U$_{2}$H$_{2}$Te (I4/mmm, no. 139) was studied in GGA-PBE, where its average volume per atom equals 16 Å3/atom.
SnMoN$_{2}$S (P3m1, no. 156) was studied in r²SCAN, where its average volume per atom equals 16 Å3/atom.
(C$_{2}$H$_{4}$O)(Br$_{2}$) (P$\bar{1}$, no. 2) was studied in r²SCAN+D4, where its average volume per atom equals 15 Å3/atom.
Within r²SCAN+U+rVV10, ordered MnBr$_{1.5}$Cl$_{0.5}$ (P2$_{1}$, no. 4) is found to have an average volume per atom of 25 Å3/atom.
Within r²SCAN, VCrH$_{2}$ (R$\bar{3}$m, no. 166) (non-spin-polarized) is found to have an average volume per atom of 7 Å3/atom.
MnFe$_{2}$Au (Fm$\bar{3}$m, no. 225) was studied in r²SCAN, where its average volume per atom equals 14 Å3/atom.
KCo$_{4}$Se$_{4}$ (I4/mmm, no. 139) was studied in r²SCAN, where its average volume per atom equals 21 Å3/atom.
Within r²SCAN+rVV10, BiPt$_{2}$Te$_{3}$ (P$\bar{3}$m1, no. 164) is found to have an average volume per atom of 25 Å3/atom.